Computed values

With DFT-HSE06, we obtain for O vacancy with added H near the amorphous Al₂O₃/amorphous InGaZnO₄ interface (z = 1.2 Å into amorphous Al₂O₃, with z = 0 at interface 1) (remark: one site in one model; one charge is only metastable; the passivant doesn't stay bonded at the defect; includes a wider rearrangement of the stack; this method missed its lab check) a transition level above valence band of amorphous InGaZnO4 (+3/+2) of 4.25 eV.

Calculations on vacant O site near the boundary between non-crystalline SiO₂ and non-crystalline InGaZnO₄ (model 2) (z = 5.7 Å into amorphous SiO₂, with z = 0 at interface 1) with TASK (remark: one site in one model; a metastable level in HSE06; the same calculation in HSE06 missed its lab check) yield a transition level above valence band of amorphous InGaZnO4 (+2/+1) of 2.47 eV.